Computed values

HSE06 gives TlSr2NdCu2O7 (Pmm2) (remark: 4f levels left out) a theoretical energy gap of 2.3 eV.

r²SCAN+rVV10 gives Tl2SnIBrCl2 (I4mm) an average electron effective mass of 0.36 mₑ.